LiMnRuBr₆ (space group P2/m, monoclinic) was studied in r2SCAN+U+rVV10, where its average volume per atom equals 25.4 Å3/atom.
Within r2SCAN+U+rVV10, MnGeF7 (space group P21) is found to have a theoretical VBM–CBM gap of 1.07 eV.